DFT results

r2SCAN+rVV10 gives polar orthorhombic (Pca21) Hf0.5Zr0.5O2 with Lu on 6.25% of the cation sites and Ta on 6.25% of the cation sites (stress-free, one quasi-random Hf14Zr14Lu2Ta2O64 cell) an ECN of Lu of 6.8, an average bond length of Lu of 2.226 Å, an ECN of Hf of 6.7, an average bond length of Hf of 2.132 Å, an ECN of Zr of 6.8 and an average bond length of Zr of 2.145 Å.
r2SCAN+rVV10 predicts that polar orthorhombic (Pca21) ZrO2 with Lu on 18.8% of the cation sites and compensating vacancies on 4.69% of the O sites (stress-free, one quasi-random Zr26Lu6O61 cell) (remark: the polar phase is strongly distorted) has an ECN of Lu of 6.7, an average bond length of Lu of 2.258 Å, an ECN of Zr of 6.5, an average bond length of Zr of 2.137 Å, an ECN of O of 3.4 and an average bond length of O of 2.155 Å.